Calculated properties

Within r²SCAN+rVV10//rev-vdW-DF2, AlH(MeCp) adsorbed on Al-terminated D023-ZrAl3(110) (remark: the same calculation in rev-vdW-DF2 missed its lab check) is found to have a formation energy relative to Al(s), CH₄(g) and H₂(g) of 5.78 eV.
Within RPBE//rev-vdW-DF2, the surface reaction HCOOH* → HCOO* + H* over Mo(321) in the presence of 1.8 adsorbed acac groups per nm² (1.67 nm² cell, acac: acetylacetonate) (remark: not checked against measurements; the layer has a lower arrangement that the search missed) is found to have a reaction energy with each species adsorbed separately of -0.79 eV.
a vacuum-separated Hf₀.₅Zr₀.₅O₂ (101) slab containing 6 cation planes and constructed from the tetragonal structure (space group P42/nmc) (hkl for a, b, c = 3.6, 3.6, 5.2 Å, Hf and Zr on alternating planes, no adsorbates, 2 Sm_Hf and 1 V_O in each 45 Å² surface cell, dopants in cation layer 1) was studied in PBEsol on r²SCAN+rVV10 geometries (remark: the same calculation in r2SCAN+rVV10 missed its lab check; the doped film is only metastable; the doped film is only metastable with the dopants in the middle; includes a rearrangement of a face with the dopants in the middle), where its E_seg relative to the middle of the film (negative means favorable) equals -0.744 eV per Sm.
The recoil ejection of B from the surface of free monolayer of h-BN (kick along the outward normal to the B atom, which has 3 B-N bonds to the surface and is outermost, 4.06 nm² cell at 0 K) was studied in DFT-r2SCAN, where its mean B-N bond length between it and the substrate before the kick equals 1.44 Å, its initial Bader charge of the B recoil atom equals 2.22 e and its avg. Bader charge (bonded N neighbors, pre-kick) equals -2.22 e.
An N atom (in C9H24N3Zr; bonded to 2 C and Zr; one of 2 alike) of the adsorbed product of the step O-H* + Zr(NEtMe)4 → O-Zr(NEtMe)3* + HNEtMe on hydroxylated m-ZrO₂(001) at a bridging OH coverage of 7.5 nm⁻² (coverage = 0.93/nm2) was studied in r²SCAN ΔSCF on r²SCAN+rVV10 geometries (remark: its lab check passed, but had no case like this; the product may have lower forms), where its E_B(N 1s) (adsorbate-free surface E_vac = 0, calibrated to one experimental line) equals 402.29 eV.
Ag_i in amorphous HfSiO₄ (in charge state +1, mean value across supercells) was studied in DFT-r2SCAN (remark: a learned potential made the glass), where its Bader charge of Ag at the transition state of migration equals 0.65 e, its M_tot (migration transition state) equals 0.0 μ_B, its nearest-neighbor distance of Ag at the transition state of migration equals 2.13 Å and its strain energy of the glass at the transition state of migration equals 0.81 eV.
A surface Al atom (bonded to 9 Al, and to Cl and Ta of the adsorbate; 0.2 Å above the adsorbate-free surface's top heavy atom) beside intact adsorbed TaCl5 on clean (111) surface of aluminum (coverage = 0.91/nm2) was studied in PBEsol ΔSCF on r²SCAN+rVV10 geometries (remark: its lab check passed, but had no case like this), where its Al 2p3/2 binding energy (referenced to the Fermi level, calibrated to one measured line) equals 72.75 eV and its XPS chemical shift of Al 2p3/2 from the substrate component equals 0.11 eV.
Li at the Ga position neighboring Sn at the Ga position in wurtzite gallium nitride (ground-state configuration in each charge state) was studied in DFT-r2SCAN (remark: not checked against measurements), where its (-/0) acceptor level above the valence band equals 0.44 eV, its pressure coefficient of ε(0/-1) − E_V equals -3 meV/GPa and its pressure coefficient of E_C − ε(0/-1) equals 39 meV/GPa.
Within r²SCAN with half a core hole, an O atom (neighbours Zn at 1.86 Å (which has 3 O), Ga at 1.92 Å (4 O), Zn at 2.14 Å (5 O), In at 2.27 Å (5 O); 3.47 Å from the defect) at an O vacancy (charge +2; the missing O was bonded to 1 In and 2 Zn; nearest metals Zn at 2.6 Å, Zn at 2.7 Å, In at 3.1 Å, Zn at 3.5 Å and Ga at 3.6 Å) in amorphous InGaZnO4 (cooled at 270 K/ps) (1 eV broadening, energy scale calibrated to ZnO's measured peak) (remark: not checked against measurements; a learned potential made the glass; includes a lasting rearrangement of the glass) is found to have an oxygen K-edge photoabsorption cross section at peak 1 of 5 of 0.98 Mb, an oxygen K-edge photoabsorption cross section at peak 2 of 5 of 1.01 Mb, a σ_abs at the 3rd of 5 O K-edge peaks of 1.13 Mb, an O K-edge absorption cross section at the 4th of 5 peaks of 0.81 Mb and an O K-edge absorption cross section at the 5th of 5 peaks of 0.45 Mb.
K at the Ga position in zinc-blende gallium phosphide [F4̄3m] (using elemental reference phases for the atomic chemical potentials) was studied in DFT-HSE06 (remark: not checked against measurements), where its energy of defect formation with the Fermi level at the gap centre equals 4.26 eV, its stable charge state q at midgap E_F equals -1 e, its E_f(q = -1, E_F = E_VBM) equals 5.39 eV and its E_f(q = -2, E_F = E_VBM) equals 6.59 eV.
Within r²SCAN+rVV10, (010)-oriented NiSi (Pnma axes, b shortest) with 14.2 oxygen atoms per square nanometer adsorbed on its previously bare surface (lateral cell area of 1.13 nm²) (remark: a rebuilt layer, which a real surface needn't reach; the starting surface has a lower form) is found to have a mean Bader charge before the modification, lifted surface Si bonded to 4 O of the added atoms of 0.30 e and a mean Bader charge after the modification, lifted surface Si bonded to 4 O of the added atoms of 3.34 e.
Within DFT-r2SCAN, an O atom (bonded to 2 Ga and 1 Zn; 3.93 Å from the defect) at interstitial H (charge -1; as a hydroxyl; nearest metals Ga at 2.6 Å, Ga at 2.6 Å, Ga at 2.8 Å, Ga at 3.4 Å and Zn at 3.4 Å) in In-Ga-Zn oxide (amorphous, 2:3:1 metal atomic ratio) (remark: such values missed their lab check; a learned potential made the glass; it may ionize in a larger cell; metals trap two of the electrons, and in HSE06 such forms are almost never as stable as charge +1; the sign means little, as η is near 1) is found to have a ¹⁷O quadrupolar coupling constant C_Q of 4.31 MHz and an electric field gradient asymmetry parameter of 0.98.
the formation of SiH₂N(C(CH₃)(NCH(CH₃)₂))(CH(CH₃)₂)* and H* from SiH₃N(C(CH₃)(NCH(CH₃)₂))(CH(CH₃)₂)* on the (0001) surface of cobalt was studied in rev-vdW-DF2 (remark: this method missed its lab check; a lower, chelated state may have been missed; the path may rise further; it probably has a faster way to split; only an estimate, as no saddle converged; further bonds break past the saddle), where its activation energy from the adsorbed reactant equals 0.13 eV.
Within harmonic transition-state theory on optB88-vdW//rev-vdW-DF2, the reaction Ru(dmbd)(CO)3* → Ru(dmbd)(CO)2* + CO* on Al/Ru-terminated RuAl(110) (dmbd: 2,3-dimethylbutadiene) (remark: the same calculation in rev-vdW-DF2 missed its lab check on barriers) is found to have a log10(k_1/s⁻¹), forward step, T = 200 °C of 12.4, a log10(k_1/s⁻¹), forward step, T = 300 °C of 12.5, a log10(k_1/s⁻¹), forward step, T = 400 °C of 12.6, a log10 of the reverse rate coefficient in s⁻¹ per surface site at 300 °C, for unit coverages of the reacting species of 0.1 and a log10 of the reaction probability per incident gas molecule at 300 °C of 0.0.
the reaction CF* → C* + F* on Ru(0001) precovered with 5.9 I per nm² (1.02 nm² cell) was studied in harmonic transition-state theory on r²SCAN+rVV10//rev-vdW-DF2 (remark: the same calculation in rev-vdW-DF2 missed its lab check on clean surfaces' barriers), where its log10(k_1/s⁻¹), forward step, T = 200 °C equals 1.5, its log10(k_1/s⁻¹), forward step, T = 300 °C equals 3.5, its log10(k_1/s⁻¹), forward step, T = 400 °C equals 5.0 and its log10 of the reverse rate coefficient in s⁻¹ per surface site at 300 °C, for unit coverages of the reacting species equals 0.6.
Within DFT-HSE06, Re at the Sn position in cassiterite (tin dioxide) (ground-state configuration in each charge state) (remark: the supercell may bias an open shell's anisotropy; not checked against measurements) is found to have a dE_f/dε_∥ ((001) biaxial strain, tension positive, charge state +1, E_F = E_VBM) of 81 meV/% and a formation energy strain slope, uniaxial tension ∥ [100], q = +1, E_F − E_VBM = 0 of 17 meV/%.